First-principles data

| Formula | Case | Functional | Ta-O(ligand) coordination bond length [Å] | Length of the shortest Ta–OH bond [Å] | Ta–OH bond length (max) [Å] | r(Ta–O_water) [Å] |
|---|---|---|---|---|---|---|
| [Ta(HCO₃)(OH)₄(H₂O)] in aqueous solution | distorted octahedral, singlet, ligand bound by 1 O, protonated at O; ligand, in any protonation state: carbonate | B3LYP-D4/C-PCM with no outer waters | 2.049 | 1.916 | 2.006 | 2.290 |